orthorhombic CdAc2O4 (space group Cmce, #64) by DFT (r2SCAN) => magnetization M 0.0 μB per atom
monoclinic SnNaIBr2 (space group Cc, #9) by r2SCAN+rVV10 => crystal density 4.05 g/cm^3, formation energy ΔE_cp relative to the most competing phases 61 meV/atom, E_coh per atom 2.88 eV per atom
tetragonal Fe4ZrScSi4 (space group P4/mmm, #123) by DFT (r2SCAN) => magnetization M 1.0 μB per atom
CaInF3 (space group R3m) by DFT (r2SCAN) => maximum electromechanical coupling coefficient k_t² 23.7 %, maximum longitudinal piezoelectric strain coefficient 55.9 pC/N, maximum longitudinal piezoelectric constant e_33 0.96 C/m², highest e31,f of a substrate-clamped film 1.09 C/m², largest g_33 over all crystal orientations 365.5 mV m/N, maximum piezoelectric energy-harvesting FOM (e31,f)²/(ε_0ε_r) 9.7 GPa
LuInF6 (space group R-3) by DFT (r2SCAN) => formation enthalpy -3.6 eV per atom
tetragonal MgKAs (space group P4/nmm, #129) by DFT (r2SCAN) (remark: without LO-TO splitting) => highest Γ-point phonon frequency 301 cm^-1
cubic GaAu2Li (space group Fm-3m, #225) by DFT (r2SCAN) => formation enthalpy -0.4 eV per atom
monoclinic LuNaGeS4 (space group P21, #4) by DFT (r2SCAN) => magnetization M 0.0 μB per atom